{"compound": "Pd3Pt5In4", "space_group": "P-1", "method": "DFT-HSE06", "density of states within about 0.4 eV of the Fermi level [states/eV per atom]": 0.249, "energy of mixing from Pd2In and Pt2In in the C2/m structure [meV/atom]": -16.89}
{"compound": "Ta2ZnAl", "space_group": "Amm2", "method": "DFT-PBEsol", "density of states within about 0.4 eV of the Fermi level [states/eV per atom]": 0.469}
{"compound": "ZrTa2C", "space_group": "C2/m", "method": "DFT-r2SCAN", "density of states within about 0.4 eV of the Fermi level [states/eV per atom]": 0.506}
{"compound": "Pt8Ag", "space_group": "I4/mmm", "method": "rev-vdW-DF2", "density of states within about 0.4 eV of the Fermi level [states/eV per atom]": 1.404}
{"compound": "Ta2MoCu6Al3", "space_group": "Cmmm", "method": "vdW-DF3-opt1", "density of states within about 0.4 eV of the Fermi level [states/eV per atom]": 0.414}
{"compound": "Ti6Nb2MoNi3", "space_group": "Cmmm", "method": "vdW-DF3-opt1", "density of states within about 0.4 eV of the Fermi level [states/eV per atom]": 1.060}
{"compound": "ordered Hf0.5Zr0.5Ag5", "space_group": "I4/mmm", "method": "DFT (LDA)", "density of states within about 0.4 eV of the Fermi level [states/eV per atom]": 0.470}
{"compound": "MnSnNi10", "space_group": "C2/m", "method": "SOGGA", "density of states within about 0.4 eV of the Fermi level [states/eV per atom]": 1.244, "spin polarisation near the Fermi level [%]": -24.77, "largest spin moment on one atom [μB]": 3.164}